DFT results

amorphous Hf2Si2O5N2 network, reaction Si-O + H2 → Si-H + H-O of one molecule with one Si-O bond, at one 1.64 Å bond picked for a low transition state, with the attacked Si bonded to 3 O and 1 N, and the leaving O to 1 Si and 2 Hf at angles of 90° and 138° to the bond, at the transition state by r²SCAN+rVV10 (remark: a learned potential made the glass; other bonds change too; the attacked bond doesn't fully break) => atoms-in-molecules (AIM) charge on the Si undergoing attack 3.18 e, Bader charge of the leaving oxygen -1.47 e, Bader charge of the molecule's attacking hydrogen -0.55 e, net atomic charge of the transferred H from Bader analysis 0.52 e
Si40O40N18C10H14 model of amorphous SiOCN with 11 at.% hydrogen, reaction Si-O + CH3OH → Si-OCH3 + H-O of one molecule with one Si-O bond, product state for one 1.63 Å Si–O bond chosen for a low-energy transition state, attacked Si bonded to 4 O, leaving O bonded to 2 Si with a bond angle of 156° by r²SCAN+rVV10 (remark: the glass is a bond-switching model) => atoms-in-molecules (AIM) charge on the Si undergoing attack 3.24 e, Bader charge of the leaving oxygen -1.50 e, atoms-in-molecules (AIM) net charge of the molecule's oxygen -1.39 e, net atomic charge of the transferred H from Bader analysis 0.68 e